Simulation summary

C₆H₈N₂O₂ (space group #14), at 2 gigapascals
functional: rVV10
computed minimum vertical band gap: 2.106 eV